* Mg3ZrRh3 [Cmmm]: DFT (r2SCAN) ε″ (interband, 3 eV) 13, ε″ (interband, 5 eV) 7.3
* Ta1 W1 [No. 12]: DFT (r2SCAN) ε″ (interband, 0.5 eV) 43, ε″ (interband, 0.75 eV) 25, ε″ (interband, 1 eV) 25, ε″ (interband, 1.25 eV) 21, ε″ (interband, 1.5 eV) 21, ε″ (interband, 2 eV) 21
* Ga4 Ni4 Y3 [No. 71]: DFT (r2SCAN) ε″ (interband, 0.5 eV) 103, ε″ (interband, 0.75 eV) 51, ε″ (interband, 1 eV) 35, ε″ (interband, 1.25 eV) 26, ε″ (interband, 1.5 eV) 17, ε″ (interband, 2 eV) 13
* CsCl-type YTl [Pm-3m]: DFT (r2SCAN) ε″ (interband, 3 eV) 10, ε″ (interband, 5 eV) 9.4
* Nd4 Sb3 [No. 220]: r2SCAN+rVV10 ε″ (interband, 0.5 eV) 63, ε″ (interband, 0.75 eV) 12, ε″ (interband, 1 eV) 15, ε″ (interband, 1.25 eV) 17, ε″ (interband, 1.5 eV) 13, ε″ (interband, 2 eV) 9.4
* Nb3 Ni1 [No. 65]: DFT (r2SCAN) ε″ (interband, 0.5 eV) 75, ε″ (interband, 0.75 eV) 82, ε″ (interband, 1 eV) 65, ε″ (interband, 1.25 eV) 48, ε″ (interband, 1.5 eV) 40, ε″ (interband, 2 eV) 24
* Ca3YPt8 [R3m]: DFT (r2SCAN) ε″ (interband, 0.5 eV) 39, ε″ (interband, 0.75 eV) 40, ε″ (interband, 1 eV) 30, ε″ (interband, 1.25 eV) 33, ε″ (interband, 1.5 eV) 24, ε″ (interband, 2 eV) 20
* B2 Cu1 Rh5 Zn2 [No. 127]: DFT (r2SCAN) ε″ (interband, 3 eV) 12, ε″ (interband, 5 eV) 7.8
* Cu1 Ni4 Sn2 Y1 [No. 166]: DFT (r2SCAN) ε″ (interband, 0.5 eV) 95, ε″ (interband, 0.75 eV) 45, ε″ (interband, 1 eV) 26, ε″ (interband, 1.25 eV) 22, ε″ (interband, 1.5 eV) 17, ε″ (interband, 2 eV) 15
* La4Bi2AsN2 [C2/m]: r2SCAN+rVV10 ε″ (interband, 3 eV) 9.7, ε″ (interband, 5 eV) 7.3
* Ni1 Pt1 Zn2 [No. 59]: DFT (r2SCAN) ε″ (interband, 0.5 eV) 30, ε″ (interband, 0.75 eV) 18, ε″ (interband, 1 eV) 18, ε″ (interband, 1.25 eV) 19, ε″ (interband, 1.5 eV) 17, ε″ (interband, 2 eV) 18
* Hf5 In4 Rh2 [No. 55]: DFT (r2SCAN) ε″ (interband, 3 eV) 16, ε″ (interband, 5 eV) 11
* La3Ir2Zn4 [C2/m]: DFT (r2SCAN) ε″ (interband, 0.5 eV) 91, ε″ (interband, 0.75 eV) 62, ε″ (interband, 1 eV) 36, ε″ (interband, 1.25 eV) 27, ε″ (interband, 1.5 eV) 21, ε″ (interband, 2 eV) 14
* Ga3 Hf1 Y1 [No. 63]: DFT (r2SCAN) ε″ (interband, 0.5 eV) 35, ε″ (interband, 0.75 eV) 30, ε″ (interband, 1 eV) 24, ε″ (interband, 1.25 eV) 22, ε″ (interband, 1.5 eV) 20, ε″ (interband, 2 eV) 15
* Bi1 Ga1 In4 [No. 71]: DFT (r2SCAN) ε″ (interband, 0.5 eV) 169, ε″ (interband, 0.75 eV) 121, ε″ (interband, 1 eV) 91, ε″ (interband, 1.25 eV) 61, ε″ (interband, 1.5 eV) 46, ε″ (interband, 2 eV) 26
* Ir1 La3 Pd2 Sn3 [No. 189]: DFT (r2SCAN) ε″ (interband, 3 eV) 15, ε″ (interband, 5 eV) 9.7
* Ag9 La1 Zn3 [No. 12]: DFT (r2SCAN) ε″ (interband, 0.5 eV) 107, ε″ (interband, 0.75 eV) 67, ε″ (interband, 1 eV) 49, ε″ (interband, 1.25 eV) 33, ε″ (interband, 1.5 eV) 21, ε″ (interband, 2 eV) 10
* YbHfRh2 [P4/mmm]: DFT (r2SCAN) ε″ (interband, 0.5 eV) 86, ε″ (interband, 0.75 eV) 55, ε″ (interband, 1 eV) 33, ε″ (interband, 1.25 eV) 24, ε″ (interband, 1.5 eV) 18, ε″ (interband, 2 eV) 13
* Cu2 La1 Mg4 [No. 65]: DFT (r2SCAN) ε″ (interband, 0.5 eV) 96, ε″ (interband, 0.75 eV) 49, ε″ (interband, 1 eV) 26, ε″ (interband, 1.25 eV) 27, ε″ (interband, 1.5 eV) 22, ε″ (interband, 2 eV) 14
* Ba2PdBi3 [Pmm2]: r2SCAN+rVV10 ε″ (interband, 0.5 eV) 15, ε″ (interband, 0.75 eV) 13, ε″ (interband, 1 eV) 22, ε″ (interband, 1.25 eV) 22, ε″ (interband, 1.5 eV) 20, ε″ (interband, 2 eV) 16
* Hf4RhIr3 [I4/mmm]: DFT (r2SCAN) ε″ (interband, 0.5 eV) 106, ε″ (interband, 0.75 eV) 59, ε″ (interband, 1 eV) 31, ε″ (interband, 1.25 eV) 17, ε″ (interband, 1.5 eV) 15, ε″ (interband, 2 eV) 12
* Ca3 Cu8 Pd1 [No. 160]: DFT (r2SCAN) ε″ (interband, 0.5 eV) 100, ε″ (interband, 0.75 eV) 60, ε″ (interband, 1 eV) 45, ε″ (interband, 1.25 eV) 23, ε″ (interband, 1.5 eV) 15, ε″ (interband, 2 eV) 11
* Ca3 Pt4 Zn7 [No. 12]: DFT (r2SCAN) ε″ (interband, 3 eV) 8.7, ε″ (interband, 5 eV) 4.3
* Cu1 N1 Ti3 [No. 63]: DFT (r2SCAN) ε″ (interband, 3 eV) 12, ε″ (interband, 5 eV) 7.1
* Y2Cu2Sn3 [Cmcm]: DFT (r2SCAN) ε″ (interband, 0.5 eV) 50, ε″ (interband, 0.75 eV) 28, ε″ (interband, 1 eV) 26, ε″ (interband, 1.25 eV) 25, ε″ (interband, 1.5 eV) 23, ε″ (interband, 2 eV) 24
* Cl2 Ge3 La3 [No. 12]: r2SCAN+rVV10 ε″ (interband, 0.5 eV) 17, ε″ (interband, 0.75 eV) 11, ε″ (interband, 1 eV) 9.8, ε″ (interband, 1.25 eV) 7.4, ε″ (interband, 1.5 eV) 6.9, ε″ (interband, 2 eV) 9.5
* S8 Sc1 Sr3 Y3 [No. 166]: DFT (r2SCAN) ε″ (interband, 0.5 eV) 6.1, ε″ (interband, 0.75 eV) 2.2, ε″ (interband, 1 eV) 1.2, ε″ (interband, 1.25 eV) 0.77, ε″ (interband, 1.5 eV) 0.29, ε″ (interband, 2 eV) 0.48
* Mg1 Pd9 Sb2 [No. 123]: DFT (r2SCAN) ε″ (interband, 0.5 eV) 50, ε″ (interband, 0.75 eV) 59, ε″ (interband, 1 eV) 57, ε″ (interband, 1.25 eV) 46, ε″ (interband, 1.5 eV) 40, ε″ (interband, 2 eV) 31
* Mg1 Mo1 Ru2 [No. 225]: DFT (r2SCAN) ε″ (interband, 0.5 eV) 19, ε″ (interband, 0.75 eV) 26, ε″ (interband, 1 eV) 35, ε″ (interband, 1.25 eV) 33, ε″ (interband, 1.5 eV) 38, ε″ (interband, 2 eV) 52
* Ga5 Ir6 Zn1 [No. 71]: DFT (r2SCAN) ε″ (interband, 0.5 eV) 12, ε″ (interband, 0.75 eV) 16, ε″ (interband, 1 eV) 23, ε″ (interband, 1.25 eV) 23, ε″ (interband, 1.5 eV) 20, ε″ (interband, 2 eV) 17
* ErB2C2 [P4/mbm]: DFT (r2SCAN) ε″ (interband, 0.5 eV) 19, ε″ (interband, 0.75 eV) 15, ε″ (interband, 1 eV) 4.9, ε″ (interband, 1.25 eV) 2.4, ε″ (interband, 1.5 eV) 1.3, ε″ (interband, 2 eV) 5.9
* La2Pd5Cu5 [Pmmm]: DFT (r2SCAN) ε″ (interband, 3 eV) 12, ε″ (interband, 5 eV) 6.0